Task: estimate the PBEsol result for HfSn3Zr4N2 [Fmmm].
Answer: bulk modulus 116 GPa

Q: What does PET-OMAD-S (machine-learned potential) give for orthorhombic InGa3As4 [Pmm2] (+1% biaxial strain parallel to (010))?
A: The volume is 24.4 Å³ per atom.

Task: estimate the LDA result for tetragonal ScAg5Si [P4/mmm].
Answer: formation energy 0.00 eV per atom

Q: What does PET-MAD-S 1.6 (machine-learned potential) give for tetragonal Au2Ag2Al [I4/mmm]?
A: The shear modulus (Hill average) is 24.75 GPa, the Young's modulus (Hill average) is 68.83 GPa, the elastic constant C11 is 122.2 GPa, the elastic constant C12 is 96.13 GPa, the elastic constant C13 is 97.74 GPa and the elastic constant C33 is 117.0 GPa.

Q: What does PBEsol give for monoclinic CuScBiCrO6 [Cm]?
A: The density of states within about 0.4 eV of the Fermi level is 0.356 states/eV per atom, the spin polarisation near the Fermi level is 74.95 % and the largest spin moment on one atom is 1.544 μB.

Task: estimate the PET-MAD-S 1.6 (machine-learned potential) result for monoclinic K3Lu3Se2S4 [C2/m].
Answer: shear modulus (Hill average) 27.93 GPa, Young's modulus (Hill average) 69.24 GPa, highest zone-centre vibration of the computed cell 267.5 cm⁻¹, energy of mixing from KLuSe2 and KLuS2 in the P-3m1 structure 5.307 meV/atom, Poisson's ratio (Hill average) 0.240 and longitudinal speed of sound in a polycrystal 4.061 km/s

Task: estimate the r2SCAN result for tetragonal Ir4PdAuZn6 [I4/mmm] (+1% uniaxial deformation along [001]).
Answer: lowest optical phonon at the zone centre (negative if imaginary) 69.50 cm⁻¹

Q: What does PBEsol give for HfSeH2 [R3m] (-1.5% biaxial strain in the (0001) plane) (remark: doubtful: the gap is so narrow that the bands may be crossed or inverted)?
A: The computed smallest direct gap is 0.399 eV.